DFT results

According to optB88-vdW//r2SCAN+rVV10, the reaction C4H9S* → C4H8 + S* + H* at a full inhibitor layer of butanethiol (bound by BuSH + F* → C4H9S* + HF; 4.2 per nm²) on amorphous HfO2 with a surface F density of 6.7 nm⁻² (1.19 nm² cell) (remark: r2SCAN+rVV10 missed its lab check on layers' densities and losses; one patch of a glass that a learned potential made; the slab has a lower form) has an Ea of 2.21 eV, a reaction energy before product desorption of 1.19 eV, an energy change of reaction, with the gaseous product released from the surface of 1.88 eV and an energy of desorption of the volatile product of 0.69 eV.